Q: What does DFT (r2SCAN) give for Pb3CdSe2Te2 (space group R-3m)?
A: The volume is 30.2 Å3/atom.

Q: What does EAM (force field) give for ZrPt2Ni (space group P4/mmm) (remark: doubtful: it relaxed to a cell whose proportions differ from the given one's by over 8%)?
A: The B0 is 170 GPa.

Q: What does r2SCAN+D3(BJ) give for Ir4SeS3F4 (space group R3m)?
A: The orientationally averaged effective hole mass (harmonic average) is 1.010 m_0, the largest normal-mode wavenumber at the simulation cell's Brillouin-zone center is 462.3 cm-1 and the mixing energy relative to IrSF and IrSeF in the R3m structure is 0.089 meV/atom.

Task: estimate the r2SCAN+D4 result for MgZn4S5 (space group I-4).
Answer: electron effective mass m* 0.21 m_0